Relaxed structures from a DFT study of one impact of a neutral 25 eV Ar atom on α-cristobalite SiO2(101) with 4.9 OCH3 per nm²; incident along the normal, on a line that passes 2.00 Å from H 1.9 Å above the top and 1.51 Å from H 0.6 Å above the top

They can include metastable forms, forms that only their symmetry keeps from distorting, and reference structures, such as a clean host or a free molecule. Many lattices were held, and may come from another functional. Learned potentials proposed many of the starting structures, and made any amorphous part.

A slab (8 C, 32 H, 64 O and 32 Si atoms), relaxed in r2SCAN with the first 40 atoms held:
136
Lattice="12.8567 0 0 -2.0524 12.6918 0 0 0 24.1" pbc="T T F"
H 7.08 2.814 2
H 3.353 5.987 2
H -0.375 9.16 2
H 8.755 12.333 2
H 1.73 0.184 2.474
H 10.859 3.357 2.474
H 7.132 6.53 2.474
H 3.405 9.703 2.474
O 5.86 1.102 3.332
O 2.133 4.275 3.332
O 11.262 7.448 3.332
O 7.535 10.621 3.332
Si 6.589 2.542 3.355
Si 2.862 5.715 3.355
Si -0.866 8.888 3.355
Si 8.264 12.061 3.355
Si 2.254 0.294 3.843
O 9.266 0.518 3.773
Si 11.383 3.467 3.843
O 5.539 3.691 3.773
Si 7.656 6.64 3.843
O 1.812 6.864 3.773
Si 3.929 9.813 3.843
O 10.941 10.037 3.773
O 0 2.816 3.898
O 9.129 5.989 3.898
O 5.402 9.162 3.898
O 1.675 12.335 3.898
Si 5.232 0.017 4.345
O 2.383 1.84 4.29
Si 1.505 3.19 4.345
O 11.512 5.013 4.29
Si 10.634 6.363 4.345
O 7.785 8.186 4.29
Si 6.907 9.536 4.345
O 4.058 11.358 4.29
O 7.806 2.577 4.414
O 4.078 5.75 4.414
O 0.351 8.923 4.414
O 9.48 12.096 4.414
Si 9.102 1.718 4.852
O 10.411 2.665 4.859
Si 5.375 4.891 4.852
O 6.685 5.838 4.859
Si 1.648 8.064 4.852
O 2.957 9.011 4.859
Si 10.777 11.237 4.852
O -0.77 12.184 4.859
O 5.289 0.631 5.844
O 1.56 3.802 5.845
O 10.691 6.978 5.843
O 6.963 10.149 5.845
O 8.897 1.151 6.351
O 5.172 4.325 6.352
O 1.443 7.498 6.351
O 10.573 10.671 6.352
Si 4.748 0.404 7.352
O 0.24 2.163 7.398
Si 1.02 3.574 7.353
O 9.37 5.338 7.389
Si 10.15 6.75 7.351
O 5.641 8.51 7.396
Si 6.421 9.921 7.352
O 1.915 11.683 7.393
O 3.738 1.598 7.748
O 0.01 4.77 7.746
O 9.14 7.945 7.745
O 5.413 11.117 7.747
Si 9.557 1.302 7.824
Si 5.832 4.476 7.826
Si 2.102 7.649 7.825
Si -1.624 10.821 7.826
O 11.023 0.614 7.865
O 7.297 3.789 7.866
O 3.567 6.961 7.866
O -0.158 10.134 7.866
O 9.721 2.858 8.241
O 5.993 6.032 8.244
O 2.267 9.205 8.243
O -1.461 12.377 8.245
O 5.96 0.443 8.422
Si 12.52 1.009 8.366
O 2.233 3.614 8.423
Si 8.797 4.186 8.359
O 11.362 6.788 8.422
Si 5.066 7.356 8.365
O 7.634 9.96 8.423
Si 1.341 10.531 8.363
Si -0.186 5.943 8.849
Si 8.944 9.116 8.85
Si 5.217 12.29 8.85
O 8.574 0.565 8.877
Si 3.542 2.771 8.85
O 4.848 3.737 8.878
O 1.119 6.911 8.876
O 10.25 10.081 8.878
O 12.549 1.577 9.885
O 8.841 4.762 9.874
O 5.097 7.926 9.884
O 1.375 11.103 9.881
O 3.252 2.212 10.34
O -0.476 5.383 10.338
O 8.654 8.555 10.339
O 4.926 11.73 10.339
H 4.452 0.592 10.857
H 0.725 3.764 10.859
H 9.855 6.937 10.859
H 6.127 10.11 10.858
H 0.945 0.321 10.971
H 10.063 3.49 10.974
C 9.089 3.989 11.041
H 6.348 6.665 10.967
C 5.371 7.158 11.048
H 2.615 9.835 10.967
C 1.641 10.333 11.046
C -0.033 0.811 11.051
H 12.048 0.051 11.222
C 4.221 1.61 11.192
H 5.147 2.199 11.217
H 8.301 3.238 11.197
C 0.493 4.783 11.191
H 1.419 5.373 11.213
H 4.593 6.401 11.221
C 9.623 7.955 11.192
H 10.548 8.546 11.216
H 0.858 9.58 11.215
C 5.895 11.128 11.191
H 6.821 11.718 11.215
H -0.02 1.499 11.903
H 9.095 4.674 11.895
H 5.387 7.845 11.901
H 1.658 11.02 11.899
H 3.795 1.576 12.201
H 0.068 4.752 12.2
H 9.197 7.923 12.201
H 5.469 11.095 12.2

A slab after an impact (1 Ar, 8 C, 32 H, 64 O and 32 Si atoms), relaxed in r2SCAN with the first 40 atoms held:
137
Lattice="12.8567 0 0 -2.0524 12.6918 0 0 0 24.1" pbc="T T F"
H 7.08 2.814 2
H 3.353 5.987 2
H -0.375 9.16 2
H 8.755 12.333 2
H 1.73 0.184 2.474
H 10.859 3.357 2.474
H 7.132 6.53 2.474
H 3.405 9.703 2.474
O 5.86 1.102 3.332
O 2.133 4.275 3.332
O 11.262 7.448 3.332
O 7.535 10.621 3.332
Si 6.589 2.542 3.355
Si 2.862 5.715 3.355
Si -0.866 8.888 3.355
Si 8.264 12.061 3.355
Si 2.254 0.294 3.843
O 9.266 0.518 3.773
Si 11.383 3.467 3.843
O 5.539 3.691 3.773
Si 7.656 6.64 3.843
O 1.812 6.864 3.773
Si 3.929 9.813 3.843
O 10.941 10.037 3.773
O 0 2.816 3.898
O 9.129 5.989 3.898
O 5.402 9.162 3.898
O 1.675 12.335 3.898
Si 5.232 0.017 4.345
O 2.383 1.84 4.29
Si 1.505 3.19 4.345
O 11.512 5.013 4.29
Si 10.634 6.363 4.345
O 7.785 8.186 4.29
Si 6.907 9.536 4.345
O 4.058 11.358 4.29
O 7.806 2.577 4.414
O 4.078 5.75 4.414
O 0.351 8.923 4.414
O 9.48 12.096 4.414
O 6.673 5.79 4.772
Si 9.104 1.719 4.855
O 10.408 2.672 4.855
Si 5.363 4.88 4.862
Si 1.645 8.061 4.856
O 2.956 9.008 4.861
Si 10.78 11.236 4.856
O -0.771 12.185 4.855
O 5.317 0.651 5.836
O 1.609 3.852 5.82
O 10.702 6.948 5.873
O 6.859 10.087 5.867
O 8.94 1.16 6.365
O 5.259 4.414 6.41
O 1.422 7.5 6.361
O 10.616 10.686 6.372
Ar 7.688 7.006 6.807
O 0.265 2.24 7.287
Si 1.13 3.597 7.341
Si 4.855 0.404 7.366
Si 6.515 9.975 7.446
O 2.127 11.635 7.413
Si 10.49 6.864 7.484
O 3.703 7.098 7.613
O 11.106 0.636 7.827
Si 9.646 1.342 7.816
O 3.762 1.506 7.801
O 7.463 4.099 7.838
O 0.144 4.76 7.84
O 9.77 5.461 7.848
Si 2.202 7.649 7.777
O 5.782 8.602 7.846
O -0.074 10.21 7.828
Si -1.504 10.959 7.799
O 5.537 11.193 7.839
Si 5.902 4.528 7.905
O 9.697 8.165 8.013
O -1.277 12.535 8.054
O 9.803 2.9 8.211
Si 12.607 1.077 8.267
O -1.013 6.987 8.347
O 2.283 9.185 8.256
O 7.893 10.104 8.277
O 6.099 0.55 8.399
O 2.372 3.587 8.382
Si 1.424 10.543 8.359
Si 8.939 4.24 8.504
Si 4.99 7.383 8.545
O 5.843 6.007 8.573
O 8.714 0.627 8.93
Si 3.644 2.717 8.87
O 5.031 3.559 8.863
Si 0.095 5.971 8.908
O 1.503 6.763 8.937
Si 9.179 9.379 8.922
Si 5.33 12.396 8.9
O 10.4 10.445 9.009
O -0.233 1.61 9.802
O 1.42 11.123 9.872
O 8.723 4.43 10.097
O 4.543 7.758 10.052
O 3.319 2.233 10.38
O -0.301 5.523 10.41
O 8.763 8.914 10.421
O 5.051 11.9 10.415
H 10.456 3.418 10.707
C 12.668 0.741 10.928
H 5.308 1.762 10.866
H 0.116 9.837 10.876
H 9.822 12.674 10.88
H 0.786 0.24 10.988
H 0.638 3.753 10.987
H 6.261 7.012 10.993
H 9.713 7.163 11.034
C 1.091 10.329 11.003
H 6.861 10.99 10.957
C 9.613 3.989 11.116
H 10.706 8.642 11.139
H 1.593 5.243 11.249
C 5.348 7.58 11.209
H 1.86 9.566 11.179
C 4.301 1.775 11.302
C 0.583 4.811 11.274
C 9.693 8.237 11.26
C 6.08 11.645 11.366
H 4.047 0.756 11.616
H 5.627 8.561 11.612
H 10.011 4.856 11.656
H 6.54 12.587 11.695
H 12.524 1.351 11.826
H 9.05 3.357 11.814
H 1.036 10.993 11.874
H 4.762 7.035 11.959
H 4.299 2.44 12.174
H 5.622 11.151 12.228
H 0.186 4.895 12.292
H 9.379 8.382 12.3
